Ga-Zn-O in the amorphous phase (Ga:Zn at. ratio 2:1), O atom (bonded to 2 Ga and 2 Zn; 3.77 Å from the defect) at interstitial H (charge +1; as a hydroxyl; nearest metals Ga at 2.3 Å, Ga at 2.6 Å, Ga at 2.7 Å, Ga at 3.1 Å and Ga at 3.3 Å) | HSE06 on r2SCAN geometries (remark: such values missed their lab check; a learned potential made the glass; includes a lasting rearrangement of the glass) | ¹⁷O quadrupole coupling C_Q (eQV_zz/h): 3.67 MHz
a-Ga₂O₃, O atom (bonded to 3 Ga; 2.92 Å from the defect) (the higher in coupling of 2 such) at an O vacancy holding two H (charge +2; as one H on metal and a hydroxyl; the missing O was bonded to 3 Ga; nearest metals Ga at 1.8 Å, Ga at 1.9 Å, Ga at 2.3 Å, Ga at 3.0 Å and Ga at 3.7 Å) | HSE06 on r2SCAN geometries (remark: such values missed their lab check; a learned potential made the glass) | ¹⁷O quadrupole coupling C_Q (eQV_zz/h): 6.21 MHz
Ga-Zn-O in the amorphous phase (Ga:Zn at. ratio 1:5), O atom (bonded to 4 Zn; 3.78 Å from the defect) at interstitial H (charge +1; as a hydroxyl; nearest metals Zn at 2.4 Å, Zn at 2.4 Å, Zn at 2.5 Å, Zn at 2.5 Å and Zn at 2.7 Å) | HSE06 on r2SCAN geometries (remark: such values missed their lab check; a learned potential made the glass; the sign means little, as η is near 1) | ¹⁷O quadrupole coupling C_Q (eQV_zz/h): 2.35 MHz
amorphous In-Ga-Zn oxide (In:Ga:Zn = 1:2:1), O atom (bonded to 1 In and 3 Ga; 3.26 Å from the defect) at an O vacancy holding two H (charge +2; as one H on metal and a hydroxyl; the missing O was bonded to 2 Ga and 1 Zn; nearest metals Ga at 1.7 Å, Zn at 2.1 Å, Ga at 2.9 Å, Ga at 3.1 Å and Zn at 3.3 Å) | HSE06 on r2SCAN geometries (remark: such values missed their lab check; a learned potential made the glass; includes a lasting rearrangement of the glass) | ¹⁷O quadrupole coupling C_Q (eQV_zz/h): 3.71 MHz
In-Zn-O in the amorphous phase (In:Zn at. ratio 1:3), O atom (bonded to 4 Zn; 2.79 Å from the defect) at interstitial H (charge -1; as H on metal; nearest metals Zn at 1.6 Å, Zn at 1.7 Å, Zn at 2.0 Å, Zn at 2.6 Å and Zn at 3.4 Å) | DFT (r2SCAN) (remark: such values missed their lab check; a learned potential made the glass; usually not the lowest form at this charge) | ¹⁷O quadrupole coupling C_Q (eQV_zz/h): 2.53 MHz | EFG tensor asymmetry: 0.41
amorphous In-Zn oxide (In:Zn = 5:1), O atom (bonded to 4 In at 2.11 to 2.33 Å), defect-free, quenched sample 6 | DFT (r2SCAN) (remark: such values missed their lab check; a learned potential made the glass) | ¹⁷O quadrupole coupling C_Q (eQV_zz/h): 2.45 MHz | EFG tensor asymmetry: 0.33
amorphous indium gallium zinc oxide with an atomic ratio of In:Ga:Zn = 10:1:1, O atom (bonded to 4 In; 3.68 Å from the defect) at interstitial H (charge +1; as a hydroxyl; nearest metals In at 2.8 Å, Zn at 2.8 Å, In at 2.9 Å, Ga at 3.4 Å and In at 3.7 Å) | DFT (r2SCAN) (remark: such values missed their lab check; a learned potential made the glass; includes a lasting rearrangement of the glass) | ¹⁷O quadrupole coupling C_Q (eQV_zz/h): -2.42 MHz | EFG tensor asymmetry: 0.83
Ga-Zn-O in the amorphous phase (Ga:Zn at. ratio 1:1), O atom (bonded to 2 Ga and 2 Zn; 3.35 Å from the defect) at an O vacancy (charge 0; the missing O was bonded to 2 Ga and 1 Zn; nearest metals Ga at 1.4 Å, Zn at 1.8 Å, Ga at 2.0 Å, Zn at 3.1 Å and Zn at 3.2 Å) | HSE06 on r2SCAN geometries (remark: such values missed their lab check; a learned potential made the glass) | ¹⁷O quadrupole coupling C_Q (eQV_zz/h): 3.77 MHz
amorphous indium gallium zinc oxide with an atomic ratio of In:Ga:Zn = 4:1:1, O atom (bonded to 4 In; 3.88 Å from the defect) at interstitial H (charge -1; as H on metal; nearest metals In at 1.9 Å, In at 2.0 Å, In at 2.7 Å, In at 2.9 Å and In at 3.5 Å) | HSE06 on r2SCAN geometries (remark: such values missed their lab check; a learned potential made the glass; usually not the lowest form at this charge; the sign means little, as η is near 1) | ¹⁷O quadrupole coupling C_Q (eQV_zz/h): 1.55 MHz
Ga-Zn-O in the amorphous phase (Ga:Zn at. ratio 1:2), O atom (bonded to 2 Ga and 1 Zn; 2.73 Å from the defect) at an O vacancy with one H 2.4 Å away (charge -1; as H on metal; the missing O was bonded to 1 Ga and 3 Zn; the metals nearest to the vacant site are Zn at 1.6 Å, Ga at 1.8 Å, Zn at 2.0 Å, Zn at 2.5 Å and Zn at 3.5 Å) | LAK on r2SCAN geometries (remark: such values missed their lab check; a learned potential made the glass; metals trap two of the electrons, and in HSE06 such forms are almost never as stable as charge +1) | ¹⁷O quadrupole coupling C_Q (eQV_zz/h): 5.05 MHz
a-In₂O₃, O atom (bonded to 4 In; to 3 In without the defect; 3.40 Å from the defect) at an O vacancy with one H 3.8 Å away (charge -1; as H on metal; the missing O was bonded to 3 In; the metals nearest to the vacant site are In at 1.8 Å, In at 1.9 Å, In at 2.2 Å, In at 3.5 Å and In at 3.5 Å) | DFT (r2SCAN) (remark: such values missed their lab check; a learned potential made the glass; it may ionize in a larger cell; metals trap two of the electrons, and in HSE06 such forms are almost never as stable as charge +1) | ¹⁷O quadrupole coupling C_Q (eQV_zz/h): -2.76 MHz | EFG tensor asymmetry: 0.85
amorphous indium gallium zinc oxide with an atomic ratio of In:Ga:Zn = 2:3:1, O atom (bonded to 2 In and 1 Ga; 3.32 Å from the defect) at an O vacancy (charge 0; the missing O was bonded to 1 In, 1 Ga and 2 Zn; nearest metals Ga at 1.3 Å, Zn at 1.8 Å, Zn at 1.9 Å, In at 2.4 Å and In at 3.3 Å) | LAK on r2SCAN geometries (remark: such values missed their lab check; a learned potential made the glass) | ¹⁷O quadrupole coupling C_Q (eQV_zz/h): 5.32 MHz
amorphous In-Ga-Zn oxide (In:Ga:Zn = 1:3:2), O atom (bonded to 2 Ga and 1 Zn; 3.05 Å from the defect) at an O vacancy (charge 0; the missing O was bonded to 1 In and 2 Zn; nearest metals Zn at 1.8 Å, In at 1.8 Å, Zn at 1.8 Å, In at 3.4 Å and In at 3.4 Å) | LAK on r2SCAN geometries (remark: such values missed their lab check; a learned potential made the glass) | ¹⁷O quadrupole coupling C_Q (eQV_zz/h): 5.24 MHz
In-Zn-O in the amorphous phase (In:Zn at. ratio 2:1), O atom (bonded to 4 In; 2.46 Å from the defect) at an O vacancy with one H 3.8 Å away (charge -1; as H on metal; the missing O was bonded to 3 In and 1 Zn; the metals nearest to the vacant site are Zn at 1.8 Å, In at 1.8 Å, In at 2.2 Å, Zn at 2.9 Å and In at 3.2 Å) | HSE06 on r2SCAN geometries (remark: such values missed their lab check; a learned potential made the glass; it may ionize in a larger cell; metals trap two of the electrons, and in HSE06 such forms are almost never as stable as charge +1) | ¹⁷O quadrupole coupling C_Q (eQV_zz/h): 2.84 MHz
amorphous indium gallium zinc oxide with an atomic ratio of In:Ga:Zn = 5:1:6, O atom (bonded to 1 Ga and 2 Zn; 2.93 Å from the defect) at interstitial H (charge -1; as a hydroxyl; nearest metals In at 2.7 Å, Zn at 2.7 Å, Ga at 2.8 Å, Zn at 2.8 Å and Zn at 3.3 Å) | DFT (r2SCAN) (remark: such values missed their lab check; a learned potential made the glass; it may ionize in a larger cell; metals trap two of the electrons, and in HSE06 such forms are almost never as stable as charge +1) | ¹⁷O quadrupole coupling C_Q (eQV_zz/h): 5.22 MHz | EFG tensor asymmetry: 0.78
Ga-Zn-O in the amorphous phase (Ga:Zn at. ratio 5:1), O atom (bonded to 3 Ga; 3.04 Å from the defect) at interstitial H (charge -1; as H on metal; nearest metals Zn at 1.6 Å, Ga at 1.7 Å, Ga at 3.0 Å, Ga at 3.1 Å and Ga at 3.6 Å) | DFT (r2SCAN) (remark: such values missed their lab check; a learned potential made the glass; usually not the lowest form at this charge) | ¹⁷O quadrupole coupling C_Q (eQV_zz/h): 6.29 MHz | EFG tensor asymmetry: 0.22
amorphous In-Zn oxide (In:Zn = 1:5), O atom (bonded to 4 Zn at 1.96 to 2.08 Å), defect-free, quenched sample 3 | DFT (r2SCAN) (remark: such values missed their lab check; a learned potential made the glass) | ¹⁷O quadrupole coupling C_Q (eQV_zz/h): -3.23 MHz | EFG tensor asymmetry: 0.72
amorphous indium gallium zinc oxide with an atomic ratio of In:Ga:Zn = 3:2:1, O atom (bonded to 2 In and 1 Ga; to 2 In and 2 Ga without the defect; 2.67 Å from the defect) at an O vacancy (charge +2; the missing O was bonded to 2 In, 1 Ga and 1 Zn; nearest metals Ga at 2.0 Å, In at 2.1 Å, Zn at 2.2 Å, In at 2.2 Å and In at 3.4 Å) | DFT (r2SCAN) (remark: such values missed their lab check; a learned potential made the glass) | ¹⁷O quadrupole coupling C_Q (eQV_zz/h): 3.46 MHz | EFG tensor asymmetry: 0.56
amorphous In-Ga-Zn oxide (In:Ga:Zn = 2:2:1), O atom (bonded to 2 In and 1 Ga; 3.21 Å from the defect) at interstitial H (charge -1; as a hydroxyl; nearest metals In at 2.6 Å, Ga at 2.7 Å, In at 2.8 Å, Ga at 2.8 Å and In at 2.8 Å) | HSE06 on r2SCAN geometries (remark: such values missed their lab check; a learned potential made the glass; metals trap two of the electrons, and in HSE06 such forms are almost never as stable as charge +1; includes a lasting rearrangement of the glass) | ¹⁷O quadrupole coupling C_Q (eQV_zz/h): 4.33 MHz
amorphous In-Ga oxide (In:Ga = 1:2), O atom (bonded to 1 In and 2 Ga; 3.13 Å from the defect) at interstitial H (charge -1; as a hydroxyl; nearest metals Ga at 2.5 Å, Ga at 2.6 Å, In at 2.6 Å, Ga at 2.8 Å and In at 2.8 Å) | LAK on r2SCAN geometries (remark: such values missed their lab check; a learned potential made the glass; metals trap two of the electrons, and in HSE06 such forms are almost never as stable as charge +1; includes a lasting rearrangement of the glass) | ¹⁷O quadrupole coupling C_Q (eQV_zz/h): 4.32 MHz
amorphous In-Ga-Zn oxide (In:Ga:Zn = 2:1:3), O atom (bonded to 3 In and 1 Zn; 3.28 Å from the defect) at an O vacancy (charge 0; the missing O was bonded to 2 In, 1 Ga and 1 Zn; nearest metals In at 2.3 Å, In at 2.4 Å, Zn at 2.5 Å, Ga at 3.0 Å and Zn at 3.2 Å) | DFT (r2SCAN) (remark: such values missed their lab check; a learned potential made the glass) | ¹⁷O quadrupole coupling C_Q (eQV_zz/h): 2.67 MHz | EFG tensor asymmetry: 0.58
amorphous In-Ga oxide (In:Ga = 1:5), O atom (bonded to 1 In and 2 Ga; 3.03 Å from the defect) at an O vacancy holding one H (charge -1; as H on metal; the missing O was bonded to 1 In and 2 Ga; nearest metals Ga at 1.8 Å, In at 2.1 Å, Ga at 2.1 Å, Ga at 3.4 Å and Ga at 3.6 Å) | LAK on r2SCAN geometries (remark: such values missed their lab check; a learned potential made the glass; metals trap two of the electrons, and in HSE06 such forms are almost never as stable as charge +1) | ¹⁷O quadrupole coupling C_Q (eQV_zz/h): 4.13 MHz
amorphous In-Zn oxide (In:Zn = 1:2), O atom (bonded to 2 In and 2 Zn; 2.53 Å from the defect) at an O vacancy with one H 2.4 Å away (charge -1; as H on metal; the missing O was bonded to 2 In and 2 Zn; the metals nearest to the vacant site are In at 1.8 Å, Zn at 2.2 Å, In at 2.4 Å, Zn at 2.4 Å and Zn at 3.5 Å) | HSE06 on r2SCAN geometries (remark: such values missed their lab check; a learned potential made the glass; it may ionize in a larger cell; metals trap two of the electrons, and in HSE06 such forms are almost never as stable as charge +1) | ¹⁷O quadrupole coupling C_Q (eQV_zz/h): 2.71 MHz
In-Ga-O in the amorphous phase (In:Ga at. ratio 2:1), O atom (bonded to 1 In and 2 Ga; 3.38 Å from the defect) at an O vacancy (charge +2; the missing O was bonded to 3 In and 1 Ga; nearest metals Ga at 1.8 Å, In at 2.1 Å, In at 2.1 Å, In at 2.6 Å and Ga at 3.8 Å) | HSE06 on r2SCAN geometries (remark: such values missed their lab check; a learned potential made the glass; includes a lasting rearrangement of the glass) | ¹⁷O quadrupole coupling C_Q (eQV_zz/h): 5.46 MHz